Simulation summary

the reaction Ir(MeCp)(chd)* → Ir(chd)* + (MeCp)* on Ir(211) precovered with 7.7 O per nm² (1.82 nm² cell, chd: 1,3-cyclohexadiene) was studied in RPBE//rev-vdW-DF2, where its ETS relative to the gas-phase reactant equals 1.06 eV.
the reaction SiH3N(CH3)2* → SiH2N(CH3)2* + H* on Si-terminated CoSi2(111) precovered with 2.7 Me-amd per nm² (1.49 nm² cell, Me-amd: N,N'-dimethylacetamidinate) was studied in optB88-vdW//rev-vdW-DF2 (remark: the same calculation in rev-vdW-DF2 missed its lab check on clean surfaces' barriers; the layer has a lower arrangement that the search missed), where its ETS relative to the gas-phase reactant equals 0.21 eV.
(CH3)3CNH2* dissociation to CH3C(CH2)(CH3)NH2* + H* on O/Ru(0001) with 9.8 O atoms/nm² (1.02 nm² cell) was studied in RPBE//rev-vdW-DF2 (remark: any barrier to entering the layer is left out), where its ETS relative to the gas-phase reactant equals 0.78 eV.
the reaction Rh(EtCp)(chd)* → Rh(chd)* + (EtCp)* on Rh(211) precovered with 7.9 O per nm² (1.78 nm² cell, chd: 1,3-cyclohexadiene) was studied in RPBE//rev-vdW-DF2 (remark: a lower path may have been missed), where its ETS relative to the gas-phase reactant equals 2.15 eV.
the reaction MoCp2Cl2* → MoCp2Cl* + Cl* on Mo(110) precovered with 1.7 (Cp) per nm² (1.75 nm² cell) was studied in RPBE//rev-vdW-DF2 (remark: the path may rise further; any barrier to entering the layer is left out; only an estimate, as no saddle converged; further bonds break past the saddle), where its ETS relative to the gas-phase reactant equals 0.48 eV.
SiF2I2(ads) → SiFI2(ads) + F(ads) on Ti5Si3(0001) with mixed Si/Ti termination was studied in rev-vdW-DF2 (remark: this method missed its lab check; the program warned about an electronic state; the barrier may be too low, as DFT didn't follow the whole path; it probably has a faster way to split), where its ETS relative to the gas-phase reactant equals -2.44 eV.
the reaction HI* → H* + I* on Si-terminated tetragonal MoSi2(112) precovered with 6.5 I per nm² (1.24 nm² cell) was studied in optB88-vdW//rev-vdW-DF2 (remark: the same calculation in rev-vdW-DF2 missed its lab check on clean surfaces' barriers; the layer has a lower arrangement that the search missed; the surface itself rearranges), where its ETS relative to the gas-phase reactant equals 0.06 eV and its ΔEa,app (covered − clean), with gas-phase reference states equals 0.36 eV.
Within optB88-vdW//rev-vdW-DF2, the reaction H2* → 2 H* on Al/Rh-terminated RhAl(110) precovered with 6.9 Cl per nm² (1.01 nm² cell) (remark: the same calculation in rev-vdW-DF2 missed its lab check on clean surfaces' barriers; any barrier to entering the layer is left out) is found to have an ETS relative to the gas-phase reactant of -0.17 eV.